First-principles data

the reaction AlCl4* → AlCl3* + Cl* on Al/Co-terminated CoAl(110)
functional: RPBE//rev-vdW-DF2
remark: a bond is so stretched that an adsorbate may be little more than its pieces; the barrier may be too low, as DFT didn't follow the whole path
activation energy from the adsorbed reactant: 0.42 eV

reaction Ni(CH3N(CH3)CH2C(CH3)O)(dmap)* → Ni(dmap)* + CH3N(CH3)CH2C(CH3)O* on Ni-terminated δ-Ni2Si(100) (axes b < a < c), dmap: 1-dimethylamino-2-propoxide
functional: rev-vdW-DF2
remark: the surface itself rearranges; the barrier may be too low, as DFT didn't follow the whole path; the barrier may be far too high, as the path may not begin at the reactant's lowest pose
r(Ni···O) of the scissile bond in the transition structure: 2.79 angstrom
absolute value of the transition-state imaginary frequency, frozen slab: 64 cm-1
q_Bader(ads) at the TS: -0.77 e
ZPVE correction to the forward barrier height: -0.05 eV

Σ29(520)[001] STGB in a bicrystal of fcc Cu
functional: DFT (PBEsol)
remark: not checked against measurements
W_sep: 2.93 J/m²

MgO (Fm-3m), phosphorus-for-oxygen substitution, charge +1, spin 1, about D3d symmetry, nucleus: O with 6 Mg at 2.09 to 2.12 Å, 3.04 Å from the atom with the most spin, mean of 6 alike
functional: hybrid DFT (HSE06)
principal component of A(¹⁷O) with the smallest absolute value: 0.00 MHz
¹⁷O HFC principal value A_ii (second largest in magnitude): 0.14 MHz
¹⁷O HFC principal value A_ii (greatest in magnitude): -4.60 MHz
core spin-polarisation contribution to A_iso(¹⁷O): 1.11 MHz

Zn-substituted wurtzite Al₀.₆₇Sc₀.₃₃N, 18.8% on cation sites, with 6.25% of N sites vacant to compensate, fully relaxed Al₂₃Sc₁₆Zn₉N₄₅ supercell, one special quasi-random structure
functional: r2SCAN+rVV10
piezoelectrically stiffened longitudinal sound velocity along the c axis: 7.40 km/s

V_O defect in the interface region of a-Al₂O₃ on a-InGaZn₄O₇, 2.6 Å into the amorphous InGaZn4O7 from interface 2, total charge 0, reaction: the O vacancy + H2 → 2 H on its cations
functional: HISS
remark: one path at one site in one model; the start differs between HSE06 and r2SCAN; not checked against measurements
energy change from the isolated neutral site and gaseous H₂ to the initial state: 0.41 eV

[ReO₃(H₃SiO₄)(H₂O)₂] in water, distorted octahedral, singlet, ligand bound by 1 O, protonated at O ×3; ligand, in any protonation state: silicate
functional: B3LYP-D4/C-PCM with no outer waters
length of the O–H bond to the most positive H atom: 0.972 angstrom
zero-point energy (ZPE): 282.1 kJ/mol
number of atoms directly bonded to the rhenium atom: 6

Nb(110) with a terrace F coverage of 0.8 nm⁻², etch step *NbO + *F → NbOF(g) (the Nb is an adatom, and takes F from the terrace), 1.23 nm² supercell
functional: rev-vdW-DF2//r2SCAN+rVV10
remark: not checked against measurements; its electronic state is in doubt
reaction energy with the products still adsorbed: 0.15 eV
ΔE_rxn with the product adsorbed in its lowest-energy form found: -0.28 eV